crystal	space group	functional	energy of formation [eV/atom]
Cu3Sn2Ge3P6	I-43m	HSE06 hybrid DFT	-0.06
BiAsO$_3$	Pna2$_1$, orthorhombic	r2SCAN+D4	-1.37
inverse perovskite Sr$_3$GeO	Pnma, orthorhombic	r2SCAN+rVV10	-1.64
magnesium vanadium oxide Mg$_2$VO$_3$	Fddd, orthorhombic	r2SCAN+U	-2.74
Bi$_6$O$_6$TeBr$_4$	Amm2, orthorhombic	HSE06 hybrid DFT	-1.00
copper scandium selenide CuScSe$_2$	P3m1, trigonal	HSEsol	-1.34
sodium barium molybdenum oxide Na$_2$BaMo$_2$O$_8$	C2/c, monoclinic	r2SCAN meta-GGA	-2.44
lutetium niobium oxide LuNbO$_3$	P2$_1$, monoclinic	r2SCAN+rVV10	-3.35
zinc cobalt oxide ZnCo$_2$O$_4$	Fd$\bar{3}$m, cubic	r2SCAN+U+rVV10	-1.43
Lu$_3$Mg$_2$AlTi$_2$O$_{12}$	I4$_1$/acd, tetragonal	r2SCAN meta-GGA	-3.46
Ga2Ge2SeS	P3m1	r2SCAN+D4	-0.45
Ca$_3$GeTe$_4$	R$\bar{3}$m, rhombohedral	r2SCAN meta-GGA	-1.40
NOF	Pnma, orthorhombic	r2SCAN+rVV10	-0.50
ordered FeGa$_{0.25}$Al$_{0.75}$	Pmmm, orthorhombic	r2SCAN meta-GGA	-0.22
titanium tantalum oxide TiTaO$_4$	Cmmm, orthorhombic	r2SCAN+rVV10	-3.17
calcium yttrium aluminum oxide CaYAlO$_4$	I4mm, tetragonal	r2SCAN meta-GGA	-3.50